Calculations on monoclinic RhTa7Nb7ReO40 (101) [Cm] with DFT-r2SCAN (remark: may be polar) yield a surface energy of 0.7 J/m².
With DFT-r2SCAN, we obtain for interstitial He in Na3VO4 [I-42m] (remark: in a cell of 16 atoms) a binding energy of one added He atom of -0.44 eV and a volume that one added He atom takes up of 4.1 Å³.